First-principles data

Task: estimate the DFT-LDA result for NiCu (C2/m) (+1.2% uniaxial deformation along [010]).
Answer: volume 10.5 Å³/atom

Task: estimate the rSCAN result for TiTaO4 (P-4m2) (remark: doubtful: it includes the strain energy of another functional's geometry).
Answer: formation energy -3.03 eV/atom